First-principles data

the gas-phase reaction BMe2(NEt2) → BMe(NEt2) + Me was studied in a collision-limit estimate on PBE0-D3(BJ) (remark: not checked against measurements), where its log10 of an upper bound on the high-pressure rate constant in s⁻¹ at 200 °C equals -26.8, its log10 of an upper bound on the high-pressure rate constant in s⁻¹ at 300 °C equals -18.8 and its log10 of an upper bound on the high-pressure rate constant in s⁻¹ at 400 °C equals -13.2.